{"compound": "In2Al5P2As5", "space_group": "Cm, monoclinic", "system": "point defect P_{As}^{0} (site 3 of 5), calculated in a cell of 42 atoms", "method": "HSE03", "theoretical widest gap near the Fermi level [eV]": 1.542, "theoretical gap between filled and empty levels [eV]": 1.542}
{"compound": "Zr7Te", "space_group": "Fm-3m, cubic", "system": "point defect v_{Te}^{0}, calculated in a cell of 32 atoms", "method": "HSE", "density of states within about 0.4 eV of the Fermi level [states/eV per atom]": 1.019}
{"compound": "InGa2P2Sb", "space_group": "Cm", "system": "(010) surface, 4.1 Å film", "method": "r2SCAN+D4+SOC", "ionization energy [eV]": 5.5}
{"compound": "La3Co2Ni4", "space_group": "C2/m", "method": "r²SCAN", "formation energy [eV/atom]": -0.1}
{"compound": "LaNiCuGa", "space_group": "R3m, rhombohedral", "system": "(11-20) surface, t_film = 10.5 Å", "method": "HSE", "theoretical band gap [eV]": 0.0}
{"compound": "Nb7Mn6", "space_group": "R-3m, rhombohedral", "system": "(10-11) surface, t_film = 4.2 Å", "method": "r²SCAN", "density of states within about 0.2 eV of the Fermi level [states/eV per atom]": 0.821, "spin polarisation near the Fermi level [%]": -5.64, "largest spin moment on one atom [μB]": 3.825}
{"compound": "B2 CoSi", "system": "point defect W_{Co}, site fraction 1/16", "method": "r²SCAN", "substitution energy [eV]": 1.2}
{"compound": "PdAu2Sn2Sb2", "space_group": "C2/m, monoclinic", "system": "(010) surface, t_film = 10.6 Å", "method": "HSE", "work function [eV]": 4.5}
{"compound": "TiTaMo2", "space_group": "P4/mmm, tetragonal", "system": "point defect Nb_{Ta}, site fraction 1/8", "method": "GGA-PBEsol", "substitution energy [eV]": 0.1}
{"compound": "NbRuCu", "space_group": "I4mm, tetragonal", "system": "point defect Hf_{Nb}, site fraction 1/9", "method": "HSE", "substitution energy [eV]": -0.9}
{"compound": "HfFePtAl", "space_group": "F-43m, cubic", "system": "point defect Hf_{Al}^{0}, supercell size: 32 atoms, reference: pure elements", "method": "r2SCAN+rVV10", "formation energy [eV]": 0.6}
{"compound": "WPd5Cu4", "space_group": "P4/mmm, tetragonal", "system": "point defect v_{Cu}^{0} (site 2 of 2), supercell size: 40 atoms, reference: pure elements", "method": "GGA-PBEsol", "formation energy [eV]": 1.5}
{"compound": "Mg4Y5Ag", "space_group": "P4/mmm, tetragonal", "system": "point defect Hf_{Y} (site 3 of 3), site fraction 1/20", "method": "GAM", "density of states within about 0.4 eV of the Fermi level [states/eV per atom]": 1.042}
{"compound": "Pd6Au5In", "space_group": "Immm, orthorhombic", "system": "point defect v_{Pd}^{0} (next to 7 Au, 1 In and 4 Pd), supercell size: 36 atoms, reference: pure elements", "method": "r2SCAN+SOC", "remark": "doubtful: it includes the strain energy of another functional's geometry", "formation energy [eV]": 1.1}
{"compound": "BaIn2Te4", "space_group": "P4/nbm", "system": "(101) surface, 13.6 Å film", "method": "GGA-PBEsol", "electron affinity [eV]": 4.2}
{"compound": "In4AlP2Sb3", "space_group": "C2, monoclinic", "system": "(100) surface, t_film = 19.5 Å", "method": "HSE", "ionization energy [eV]": 4.5}
{"compound": "Mg6Pt5Ag", "space_group": "P2/m, monoclinic", "system": "(001) surface, t_film = 6.8 Å", "method": "BLYP", "remark": "doubtful: it includes the strain energy of another functional's geometry", "surface energy [J/m2]": 0.9}
{"compound": "Te2SeO7", "system": "point defect Bi_{Te} in a sheet, site fraction 1/8", "method": "GGA-PBEsol", "remark": "doubtful", "electron affinity [eV]": 7.3}
{"compound": "Sr3Sn2O7", "space_group": "Cmcm, orthorhombic", "system": "point defect Br_{O} (site 1 of 4), site fraction 1/28", "method": "PBEsol+D3(BJ)", "theoretical widest gap near the Fermi level [eV]": 1.723, "theoretical gap between filled and empty levels [eV]": 0.000}
{"compound": "MoGe2O6", "space_group": "C2/c, monoclinic", "method": "HSE", "theoretical band gap [eV]": 1.7}
{"compound": "LaCrAs2", "system": "(11-20) thin film, about 8 Å thick, orientation given in the ordered crystal's axes, with yttrium in place of the outermost lanthanum", "method": "GGA-PBEsol", "work function [eV]": 3.8}
{"compound": "MgZnIn4O8", "space_group": "R3m, rhombohedral", "system": "point defect O_{i}^{0}, supercell size: 28 atoms, reference: pure elements", "method": "r²SCAN", "formation energy [eV]": 1.6}
{"compound": "MnRuRh2Ga2", "space_group": "Cm, monoclinic", "method": "SevenNet-l3i5 (machine-learned potential)", "bulk modulus [GPa]": 201}
{"compound": "SnGeSi10", "space_group": "P3m1", "system": "Al substituting for Si (site 9 of 10), 1 in 40", "method": "r2SCAN+SOC", "remark": "doubtful", "substitution energy [eV]": 0.3}